GeLi2S4Sr in I-42m, No. 121 by PBE → modulus of elasticity in shear 22 GPa, E-modulus 57 GPa